Task: estimate the DFT (PBEsol) result for ErTi2Ga4 in No. 139 (+1.5% biaxial strain in the (001) plane).
Answer: lattice constant a 6.797 Å, density 7.382 g/cm³ and mean distance to the nearest neighbour 2.711 Å
Experiment gives unstrained ErTi2Ga4 (YbMo2Al4 type, I4/mmm) a = 6.706, c = 5.47 Å (powder diffraction) and a density of 7.32 g/cm³ (X-ray density, powder diffraction).

Q: What does DD-r²SCANH give for carbon diselenide in No. 167 (at 1 GPa)?
A: The calculated band gap is 3.70 eV.

Q: What does PET-OMat-S (machine-learned potential) give for Nb2MnPt9 in No. 123?
A: The formation energy is -0.55 eV/atom.

Q: What does DFT (PBEsol) give for nickel trialuminide in No. 47 (+0.8% biaxial strain in the (001) plane)?
A: The lowest optical phonon at the zone centre (negative if imaginary) is 138.0 cm⁻¹.

Task: estimate the PET-MAD-S 1.6 (machine-learned potential) result for InGa4P2As3 in Imm2 (remark: without LO-TO splitting).
Answer: highest zone-center phonon frequency 354 cm-1

Task: estimate the SOGGA result for Ba4Zn6TlGaSn8 in No. 121 (remark: doubtful: it includes the strain energy of another functional's geometry).
Answer: formation energy -0.43 eV/atom

Task: estimate the DFT (r2SCAN) result for zinc oxide in No. 156 (+2.4% uniaxial strain along [11-20]).
Answer: onset of strong absorption (10 per μm) 3.027 eV, reflectance at 589 nm 12.62 %, refractive index at 589 nm 2.047, extinction coefficient at 589 nm 0.294, refractive index at 193 nm 2.014 and extinction coefficient at 193 nm 0.413
In experiments on unstrained ZnO (P63mc), the refractive index is 2 (visible).

Q: What does DFT (r2SCAN) give for In4AlPAs4 in Cm (+2% biaxial strain in the (001) plane)?
A: The energy relative to the unstrained cell is 6.828 meV/atom and the mean in-plane stress, positive in tension is 2.031 GPa.

Task: estimate the r²SCAN+rVV10 result for Ge2Te in No. 63.
Answer: density 5.438 g/cm³, mean distance to the nearest neighbour 2.512 Å, lattice constant a 4.127 Å, lattice constant c 3.966 Å and mean distance from the Ge site to its 4 nearest neighbours 2.504 Å

Q: What does EAM (force field) give for FeCoPdNi in No. 10 (+1% biaxial strain in the (001) plane)?
A: The volume is 12.4 Å³/atom.

Task: estimate the DFT (PBEsol) result for Sr2CaCoS6 in P21/c (on the lattice of Sr2CaIrS6).
Answer: bulk modulus 47 GPa

Task: estimate the SevenNet-l3i5 (machine-learned potential) result for RbKHgSb in No. 187.
Answer: volume 39.1 Å³/atom

Q: What does SevenNet-l3i5 (machine-learned potential) give for Co7NiGe4 in No. 12?
A: The shear modulus (Hill average) is 40.36 GPa, the Young's modulus (Hill average) is 113.5 GPa, the Poisson's ratio (Hill average) is 0.406, the longitudinal speed of sound in a polycrystal is 5.305 km/s, the transverse speed of sound in a polycrystal is 2.114 km/s and the elastic Debye temperature is 314.4 K.

Task: estimate the TASK result for Cu4MnSi2S7 in C2 (remark: doubtful).
Answer: hole mass (harmonic mean over directions) 0.874 m_e

Task: estimate the r²SCAN+D3(BJ) result for Pt3MoSe6Te2 in No. 25 (on the lattice of W3MoSe6Te2).
Answer: density of states within about 0.4 eV of the Fermi level 0.536 states/eV per atom

Task: estimate the MACE-MPA-0 (machine-learned potential) result for HfNbCS in No. 164.
Answer: transverse speed of sound in a polycrystal 3.438 km/s and elastic Debye temperature 468.4 K

Q: What does r²SCAN+D3(BJ) give for Hf3Zr2VN6 in No. 156 (-1% biaxial strain in the (0001) plane)?
A: The density of states within about 0.4 eV of the Fermi level is 0.378 states/eV per atom, the energy relative to the unstrained cell is 4.060 meV/atom and the mean in-plane stress, positive in tension is -6.111 GPa.

Q: What does AM05 give for silicon in No. 221 (+2.25% biaxial strain in the (001) plane, other dimensions held) (remark: doubtful: the k-mesh, or the interpolation on it, may be too coarse)?
A: The energy relative to the unstrained cell is 15.62 meV/atom and the mean in-plane stress, positive in tension is 6.110 GPa.

Task: estimate the EAM (force field) result for Fe2Co3Cu3 in No. 115 (-1% uniaxial strain along [110]).
Answer: volume 11.5 Å³/atom

Task: estimate the DFT (PBEsol) result for BeAs2 in No. 15 (+0.8% biaxial strain in the (001) plane) (remark: doubtful: the gap is so narrow that the bands may be inverted).
Answer: mean electron effective mass 0.11 m_e

Q: What does DFT-LDA give for Tl4MnSnF12 in No. 166 (at 6 GPa)?
A: The largest spin moment on one atom is 2.779 μB.

Q: What does mBEEF give for Li2HgBr4 in No. 39?
A: The calculated band gap is 2.58 eV.

Task: estimate the MN12-L result for TiPt2Al5 in I4/mmm.
Answer: density of states within about 0.2 eV of the Fermi level 0.274 states/eV per atom

Q: What does HSEsol give for CaAuBi in No. 194 (at 8 GPa)?
A: The calculated band gap is 0.00 eV.

Q: What does optB88-vdW give for Ba2Ir3O8 in No. 12 (+2.4% biaxial strain in the (001) plane)?
A: The calculated band gap is 0.00 eV.

Task: estimate the hybrid DFT (HSE06) result for Hg2Cd5S4Se3 in No. 160 (on the lattice of Hg2Zn5S4Se3).
Answer: calculated band gap 1.15 eV

Task: estimate the DFT (PBEsol) result for LiTiIrSn in F-43m (remark: without LO-TO splitting).
Answer: highest zone-center phonon frequency 408 cm-1

Task: estimate the SOGGA11 result for Mg4Pt2PdAu in R-3m.
Answer: formation energy -0.74 eV/atom

Task: estimate the SevenNet-l3i5 (machine-learned potential) result for ordered Pd4Se0.5S0.5 in No. 81 (-0.8% uniaxial strain along [100]).
Answer: volume 15.8 Å³/atom

Task: estimate the DFT (PBEsol) result for ordered Hf0.75Zr0.25O2 in No. 38 (+3% biaxial strain in the (001) plane, other dimensions held).
Answer: lowest optical phonon at the zone centre (negative if imaginary) -74.00 cm⁻¹, mean electronic relative permittivity 5.301 and long-wavelength refractive index (mean over directions) 2.302

Task: estimate the DFT-LDA result for calcium phosphide in No. 194.
Answer: onset of strong absorption (10 per μm) 2.159 eV, reflectance at 589 nm 31.11 %, refractive index at 589 nm 3.478, extinction coefficient at 589 nm 0.376, refractive index at 193 nm 1.164 and extinction coefficient at 193 nm 1.527

Q: What does r²SCAN+D3(BJ) give for 1T-SnSe2 in P-3m1?
A: The density is 5.823 g/cm³, the mean distance to the nearest neighbour is 2.712 Å, the lattice constant a is 3.825 Å, the lattice constant c is 6.226 Å and the mean distance from the Sn site to its 2 nearest neighbours is 2.712 Å.
In experiments on it, the density is 6.01 g/cm³ (trigonal) and a = 3.81, c = 6.14 Å (single crystal).